{"formula": "beta-Si3N4", "case": "Au_Si defect, charge -2, spin 1/2, about C1 symmetry, nucleus: N with 2 Si at 1.66 to 1.67 Å and 1 Au at 2.09 Å, 2.09 Å from the atom with the most spin", "xc": "DD-PBE0 on HSE06 geometries", "isotropic ¹⁴N hfcc [MHz]": 52.6, "¹⁴N anisotropic hyperfine constant b (A∥ = a + 2b) [MHz]": 13.0, "¹⁴N nuclear quadrupole coupling constant [MHz]": -3.00, "site spin magnetisation (Voronoi-cell integration) [electrons]": 0.256}